First-principles data

At the GGA-PBEsol level, Zn6Pd2Pt (space group C2/m) (-2.25% biaxial strain in the (001) plane) shows a density of states within about 0.2 eV of the Fermi level of 0.265 states/eV per atom, an energy relative to the unstrained cell of 4.717 meV/atom and a mean in-plane stress, positive in tension of -2.592 GPa. At the r²SCAN level, Nb2MoC (space group Cmcm) (on the lattice of MoCr2C) shows a density of states within about 0.2 eV of the Fermi level of 0.421 states/eV per atom. According to GGA-PBEsol, AuPd (space group R-3m) (+3% biaxial strain in the (11-20) plane) has a density of states within about 0.2 eV of the Fermi level of 0.692 states/eV per atom, a mean Fermi velocity of 4.990 10⁵ m/s, an energy relative to the unstrained cell of 22.99 meV/atom and a mean in-plane stress, positive in tension of 7.660 GPa. According to GGA-PBEsol, Ti4O5 (space group I4/m) (-1% biaxial strain in the (001) plane) has a density of states within about 0.2 eV of the Fermi level of 0.408 states/eV per atom, an energy relative to the unstrained cell of 3.178 meV/atom and a mean in-plane stress, positive in tension of -5.289 GPa. According to DFT-LDA, Ti3NbFe2 (space group P4/mmm) has a density of states within about 0.2 eV of the Fermi level of 0.676 states/eV per atom. At the AM05 level, MgZr4N5 (space group Immm) (+3% biaxial strain in the (001) plane, other dimensions held) shows a density of states within about 0.2 eV of the Fermi level of 0.268 states/eV per atom. At the r²SCAN level, ScYS (space group P4/nmm) shows a density of states within about 0.2 eV of the Fermi level of 0.678 states/eV per atom, a shear modulus (Hill average) of 57.71 GPa, a Young's modulus (Hill average) of 140.1 GPa, an elastic constant C11 of 148.4 GPa, an elastic constant C12 of 66.25 GPa and an elastic constant C13 of 39.18 GPa. According to r²SCAN, InNbScC (space group P-3m1) has a density of states within about 0.2 eV of the Fermi level of 0.385 states/eV per atom, a shear modulus (Hill average) of 79.60 GPa, a Young's modulus (Hill average) of 196.1 GPa, an elastic constant C11 of 234.9 GPa, an elastic constant C12 of 68.82 GPa and an elastic constant C13 of 65.98 GPa.